PBEsol predicts that ordered Ge0.25Si0.75O2 [Cmmm] (+2.25% shear deformation between [010] and [001]) has an average nearest-neighbor distance of 1.774 Å, a min. Ge–1NN distance of 1.860 Å and a longest Ge bond length in the first coordination shell of 1.899 Å.

r²SCAN predicts that Sr2HfZrO6 [Pmm2] (on the lattice of Sr2HfTiO6) has an average nearest-neighbor distance of 2.146 Å and a mean bond length between the Zr site and its 6 nearest neighbours of 2.017 Å.

PBEsol gives a sheet of TaSnTe4 (+3% biaxial strain in its plane) an average nearest-neighbor distance of 2.818 Å, a vertical height h between the lowest and highest atoms of 3.366 Å, a min. Sn–1NN distance of 2.993 Å and a longest Sn bond length in the first coordination shell of 3.063 Å.

PBE gives a two-dimensional (2D) nanosheet of Zr2VS4Se2 an average nearest-neighbor distance of 2.497 Å, a vertical height h between the lowest and highest atoms of 3.151 Å, an a of 3.613 Å, a b of 18.61 Å and a mean bond length between the Zr site and its 6 nearest neighbours of 2.614 Å.